Computed values

Q: What does HSE06 hybrid DFT give for a Sr atom occupying a Sc lattice site in thortveitite-type Sc₂Si₂O₇ (site fraction 1/6)?
A: The calculated largest Eg near the Fermi energy is 5.695 eV, the calculated energy separation between the highest filled and lowest empty states is 0.409 eV, the net spin magnetic moment per cell is 1 μB and the maximum local spin moment is 0.284 μB.

Task: estimate the PET-OMAD-S (machine-learned potential) result for cubic HfRhPdSn (F4̄3m, no. 216).
Answer: min. optical phonon freq. at Γ (imag. as negative) 67.08 cm⁻¹

Task: estimate the r²SCAN0 result for tetragonal Sr₂H₂BrI (P4mm, no. 99).
Answer: calculated largest Eg near the Fermi energy 5.535 eV and calculated energy separation between the highest filled and lowest empty states 5.535 eV

Task: estimate the PET-OMat-S (machine-learned potential) result for the (100) surface of CaMnRhP2 (I-4m2) (5.9 Å film).
Answer: surface formation energy 1.3 J m⁻²